First-principles data

compound; case; theory; remark; minimum adsorbate–surface Si–Ir distance [Å]; intra-adsorbate Si–H bond length [Å]
SiH2 adsorbed on Si-terminated IrSi(011) (axes b < a < c) with 10.2 F per nm² adsorbed beforehand; 1.57 nm² cell; rev-vdW-DF2; "the surface itself rearranges; the layer rearranges into a lower form than its reference; the layer has a lower arrangement that the search missed; the search may have missed a lower arrangement of the layer; may include a further rebuilding of the surface"; 2.38; 1.49